Calculated properties

Formula & Space group & Case & Functional & Adsorption energy of S by a learned potential, on a structure that it relaxed and DFT didn't [eV] \\
\hline
orthorhombic Ga$_{5}$As$_{3}$Te$_{3}$(010) slab & Pmm2, orthorhombic & - & learned potential, on a structure that it relaxed and DFT didn't & -0.81 \\
keithconnite (Pd$_{20}$Te$_{7}$) & - & (01$\bar{1}$2) surface, slab: large & learned potential, on a structure that it relaxed and DFT didn't & -1.57 \\
tetragonal Mg$_{2}$FeIr$_{5}$B$_{2}$(110) slab & P4/mbm, tetragonal & - & learned potential, on a structure that it relaxed and DFT didn't & -2.85 \\
cubic Fe$_{11}$Si$_{5}$(110) slab & Pm$\bar{3}$m, cubic & slab: large & learned potential, on a structure that it relaxed and DFT didn't & -2.57 \\
Ba2CrN3 & Cmce & (010) surface, slab: large & learned potential, on a structure that it relaxed and DFT didn't & -2.20 \\